compound  case  theory  remark  q_Bader(Mg) at the energy minimum [e]  volume assigned to magnesium at rest by Bader partitioning of the charge density [Å^3]  magnetic moment on Mg at its relaxed site [Bohr magnetons]  relaxed NN distance around Mg [Å]
interstitially incorporated Mg in amorphous Ta50N32O18  inserted into the largest voids, then relaxed, average over sites  DFT-r2SCAN  a learned potential made the glass  1.74  5.2  0.0  1.97